Simulation summary

| crystal | system | theory | remark | result |
|---|---|---|---|---|
| wurtzite aluminum nitride | Ge–Hf defect pair (Ge_Al–Hf_Al), net charge 0 e | r2SCAN meta-GGA | such values missed their lab check | initial-state N 1s core-level binding-energy shift relative to the perfect crystal, averaged over 2 atoms 4.2 Å from the defect center -0.59 eV; N 1s XPS binding energy shift from the pristine host (initial-state approximation, one atom 5.7 Å away from the defect center) -0.28 eV |
| hexagonal lanthana | In incorporated on the La sublattice | r2SCAN with HSE06 band edges | - | E_ZPL (hole capture, initial charge -2) 3.52 eV; d_FC (hole capture, initial charge state -2) 1.26 eV; average vibrational quantum for hole capture by a center of charge -2 42 meV; lower limit of the Huang-Rhys parameter for hole capture at q = -2 30.3; classical NMP hole-capture barrier (initial charge state -2) 1.01 eV; PL band width W(300 K) for hole capture by the -2 state 0.66 eV |
| Si2H6* → SiH3SiH2* + H* elementary reaction on Si-terminated PtSi ((011) facet, axes b < a < c) with an Cl precoverage of 6.3 per nm² | surface cell area 1.58 nm² | RPBE//rev-vdW-DF2 | the clean surface was searched harder than the layer; it binds differently on the clean surface | ΔE_a,app (covered − clean), with gas-phase reference states 0.99 eV |
| β-Si3N4(0001) terminated with 6.0 NH2 and 6.0 NH groups per nm² | reaction Ta-N-H* + TiCl4 → Ta-N-TiCl3* + HCl (next cycle's ligand exchange; following N-H* + TaCl5 → N-TaCl4* + HCl and then N-TaCl4* + NH3 → N-TaCl3(NH2)* + HCl and then N-TaCl3(NH2)* + NH3 → N-TaCl2(NH2)2* + HCl and then N-TaCl2(NH2)2* + NH3 → N-TaCl(NH2)3* + HCl and then N-TaCl(NH2)3* + NH3 → N-Ta(NH2)4* + HCl; the grafted Ta is bonded to one NH of the surface), 1.50 nm² supercell | RPBE//r2SCAN+rVV10 | r2SCAN+rVV10 missed its lab check on barriers; a higher saddle may lie on the way; the saddle covers only a later part of the step; the saddle covers only part of the step | reverse activation barrier E_a,r with respect to the adsorbed products 0.06 eV |